First-principles data

Within rev-vdW-DF2, CH₃C(C)CH₃ adsorbed on the Mo/N-terminated (001) surface of β-Mo₂N is found to have a Bader charge on the adsorbate (net) of -1.03 e, an adsorbate-induced work function change, one adsorbate per 1.08 nm² of -0.16 eV and an ω_max of the adsorbate (harmonic) of 2970 cm^-1. Within PBE0-D3(BJ), the gas-phase reaction Ta(vinyl)Cl4 → TaCl4 + vinyl is found to have a Ta-L bond length in the reactant (L = leaving ligand, bound through C) of 2.118 Å, a total WMBO to the leaving ligand of 0.93, a relaxed force constant of the dissociating bond of 222 N/m, a Bader charge of the leaving ligand in the reactant of -0.36 e and an electronic dissociation energy to frozen fragments of 359 kJ mol⁻¹. A Ce-for-Si substitution in α-Si₃N₄ (on the 6c site with 4 N neighbours at a mean 1.74 Å) was studied in G₀W₀@r2SCAN + r2SCAN relaxation energies (remark: less sure for a partly filled d or f shell; the host's gap may be too narrow; not converged with the cell's size; not checked against measurements), where its charge-state transition level (+1/0) referenced to the VBM equals 0.24 eV. Co substituting for Si at the coincidence interface of B20 CoSi(001) with Ti(0001) (one antisite atom per 1.15 nm², matched at 6:15 surface cells, rotated by 0°, Ti strained by 3.4% and -0.5%) was studied in r²SCAN (remark: not checked against measurements; an idealized interface, with no sites tried inside the Ti; the partner has distorted; a lower structure may exist; the host has moments that may be an artifact; the interface was relaxed in a higher electronic state), where its solute segregation energy to the energetically preferred site from a substitutional site in bulk CoSi (negative if bound) equals -0.73 eV. the gas-phase dissociation VOF3 → VOF2 + F was studied in PBE0-D3(BJ)//ωB97X-D3(BJ) (remark: not checked against measurements), where its BDE at 0 K equals 4.82 eV. Within rev-vdW-DF2, CH₃Cl on the mixed nickel/silicon-terminated NiSi (111) surface is found to have a largest C-H bond length inside the adsorbate of 1.10 Å and a d_C–Cl of the adsorbed species of 1.81 Å. an isolated system of one neutral silicon atom and one neutral argon atom (lowest electronic state found, head-on collision, by centre-of-mass energy) was studied in scalar-relativistic r2SCAN (remark: not checked against measurements), where its distance of closest approach at 1 eV equals 2.064 Å, its distance of closest approach at 3 eV equals 1.795 Å, its distance of closest approach at 10 eV equals 1.499 Å, its distance of closest approach at 30 eV equals 1.237 Å, its distance of closest approach at 100 eV equals 0.941 Å and its distance of closest approach at 300 eV equals 0.651 Å. Bis(cyclopentadienyl)dihydridomolybdenum adsorbed on a full inhibitor layer of bis(dimethylamino)dimethylsilane (bound by SiMe2(NMe2)2 + H* → SiC4H12N* + C2H7N; 1.8 per nm²) on a-Al₂O₃ with a surface OH coverage of 7.2 per nm² (1.11 nm² cell) was studied in rev-vdW-DF2//r2SCAN+rVV10 (remark: not checked against measurements; one patch of a glass that a learned potential made; the slab has a lower form), where its non-dissociative adsorption energy (negative if bound) equals -0.54 eV. the reaction Ir(EtCp)(cod)* → Ir(cyclo[CCH2CH2CHCHCH2CH2CH])(EtCp)* + H* on Ir(111) (cod: 1,5-cyclooctadiene) was studied in harmonic transition-state theory on RPBE//rev-vdW-DF2, where its log10 kb (s⁻¹ per site, unit coverages) at 300 °C equals -2.5 and its log10 of the reactive sticking coefficient at 300 °C equals -15.5. polar orthorhombic (Pca21) Hf₀.₅Zr₀.₅O₂ with Cr on 18.8% of the cation sites and compensating vacancies on 4.69% of the O sites (stress-free, one quasi-random Hf13Zr13Cr6O61 cell) was studied in r2SCAN+rVV10, where its volume per cation site equals 32.82 Å^3, its average anion off-centring along the polar direction, relative to the fluorite sites equals 0.194 Å and its M_tot per cell (spin only, FM start) equals 18 Bohr magnetons. Within HISS, an interstitial N2 molecule in amorphous In-Zn oxide (In:Zn = 1:1) (at a site beside a void where it rests at charge 0 as an N2 molecule, with N bonded to Zn at 2.37 Å, and N bonded to Zn at 2.17 Å, Zn at 2.36 Å, Fermi level at the conduction band minimum, against N2 gas) (remark: a learned potential made the glass; not checked against measurements; without dispersion; one site in one model) is found to have a defect formation energy, q = 0 of 2.63 eV. Within r2SCAN+rVV10, polar o-phase (Pca21) HfO₂ containing uncompensated O vacancies at a site concentration of 3.12% ((111) film at 0% biaxial strain, Hf32O62 cell, single domain, axis 1 the long one and 3 along the polarization as counted from fluorite) (remark: not checked against measurements) is found to have an elastic stiffness constant C44 of 98 GPa, an elastic stiffness constant C55 of 99 GPa and an elastic stiffness constant C66 of 141 GPa.